{"compound": "WMo₃N₄", "space_group": "P3m1, trigonal", "system": "ordered P3m1 structure with 12% unlike-atom pairs", "method": "PET-OMat-S (machine-learned potential)", "ΔEf [eV atom⁻¹]": -0.44}
{"compound": "Li₂Co₃NbO₈", "space_group": "R-3m, rhombohedral", "method": "r²SCAN", "remark": "doubtful: it includes the strain energy of another functional's geometry", "ΔEf [eV atom⁻¹]": -1.90}
{"compound": "RuCo₃NiSi₁₀", "space_group": "Imm2, orthorhombic", "method": "SevenNet-l3i5 (machine-learned potential)", "remark": "doubtful: it relaxed to a cell whose proportions differ from the given one's by over 8%", "ΔEf [eV atom⁻¹]": -0.45}
{"compound": "NbAsO₅", "space_group": "Cc, monoclinic", "method": "PBE", "ΔEf [eV atom⁻¹]": -1.75}
{"compound": "HfNb2N3", "space_group": "P2/m", "method": "WC", "ΔEf [eV atom⁻¹]": -1.64}
{"compound": "WSSe", "space_group": "P-3m1, trigonal", "system": "ordered P-3m1 structure with 15% unlike-atom pairs", "method": "optB88-vdW", "remark": "doubtful: it includes the strain energy of another functional's geometry", "ΔEf [eV atom⁻¹]": -0.76}
{"compound": "TaMoC₂", "space_group": "R-3m, rhombohedral", "method": "PBE", "remark": "doubtful: it includes the strain energy of another functional's geometry", "ΔEf [eV atom⁻¹]": -0.27}
{"compound": "InAgO", "space_group": "C2/m, monoclinic", "method": "PBE", "ΔEf [eV atom⁻¹]": -0.32}
{"compound": "Ir₂Cu", "space_group": "I4/mmm, tetragonal", "method": "RPBE", "remark": "doubtful: it includes the strain energy of another functional's geometry", "ΔEf [eV atom⁻¹]": 0.12}
{"compound": "Li₂FeS₃", "space_group": "C2/m, monoclinic", "method": "PBEsol", "ΔEf [eV atom⁻¹]": -0.83}
{"compound": "HfTiMo₂Si₈", "space_group": "Pm, monoclinic", "method": "optB88-vdW", "remark": "doubtful: it includes the strain energy of another functional's geometry", "ΔEf [eV atom⁻¹]": -0.24}
{"compound": "BiTaTe₂Se₂", "space_group": "P3m1, trigonal", "method": "PBE+D3(BJ)", "ΔEf [eV atom⁻¹]": -0.24}
{"compound": "In₃Al₅P₈", "space_group": "P3m1, trigonal", "method": "PBEsol", "ΔEf [eV atom⁻¹]": -0.41}
{"compound": "HfMoV₂S₈", "space_group": "P2/m, monoclinic", "method": "r²SCAN", "remark": "doubtful: it includes the strain energy of another functional's geometry", "ΔEf [eV atom⁻¹]": -0.93}
{"compound": "LiCdGa2", "space_group": "P2/m", "method": "LDA", "remark": "doubtful: it includes the strain energy of another functional's geometry", "ΔEf [eV atom⁻¹]": -0.13}
{"compound": "LaLuAl₂O₆", "space_group": "Imm2, orthorhombic", "method": "PBE", "remark": "doubtful: it includes the strain energy of another functional's geometry", "ΔEf [eV atom⁻¹]": -3.26}
{"compound": "rock-salt InN", "method": "LDA", "remark": "doubtful: it includes the strain energy of another functional's geometry", "ΔEf [eV atom⁻¹]": -0.01, "observed": "InN (wurtzite, P63mc): formation enthalpy -21 kJ/mol (298 K)"}
{"compound": "MoReSe₄", "system": "2D slab", "method": "PET-OMat-S (machine-learned potential)", "ΔEf [eV atom⁻¹]": -0.44}
{"compound": "Ga₃PBiSb", "space_group": "Cm, monoclinic", "method": "PBEsol", "ΔEf [eV atom⁻¹]": -0.11}
{"compound": "GeTe3O", "space_group": "Cm", "method": "r2SCAN+rVV10", "remark": "doubtful: it includes the strain energy of another functional's geometry", "ΔEf [eV atom⁻¹]": -0.21}
{"compound": "WMo₃Te₈", "space_group": "Pmm2, orthorhombic", "method": "rev-vdW-DF2", "ΔEf [eV atom⁻¹]": -0.21}
{"compound": "BAlNAs", "space_group": "Pmc2₁, orthorhombic", "method": "r2SCAN+D3(BJ)", "remark": "doubtful: it includes the strain energy of another functional's geometry", "ΔEf [eV atom⁻¹]": -0.55}
{"compound": "ZrHfO₄", "space_group": "Pnc2, orthorhombic", "method": "PBE", "ΔEf [eV atom⁻¹]": -3.50}
{"compound": "Ge₃Sn", "space_group": "C2/m, monoclinic", "method": "PBE", "ΔEf [eV atom⁻¹]": 0.04}